Computed values

ZrCuGe (space group P4/nmm) by HSE06 → density of electronic states g(E) within roughly 0.2 eV on either side of the Fermi level 0.311 states/eV per atom
Au₄SnSiBi₄ (space group Pm), +1.5% biaxial strain in the (001) plane by HSE06 → density of electronic states g(E) within roughly 0.2 eV on either side of the Fermi level 0.307 states/eV per atom, average in-plane stress (tensile positive) 0.619 GPa
AlYZn₄ (space group P6/mmm) by optPBE-vdW → density of electronic states g(E) within roughly 0.2 eV on either side of the Fermi level 0.339 states/eV per atom
V5Cr (space group P4/mmm) by WC → density of electronic states g(E) within roughly 0.2 eV on either side of the Fermi level 1.515 states/eV per atom